A substitutional Ca impurity at the Al site adjacent to a vacant Al site in w-aluminum nitride (M_tot = 2 μ_B at q = +2, M_tot = 1 μ_B at q = +1) was studied in r2SCAN (remark: the same atoms are lower as another defect; such values missed their lab check), where its 0 K emission peak width (FWHM) for capture of a CBM electron by the +2 charge state equals 0.46 eV.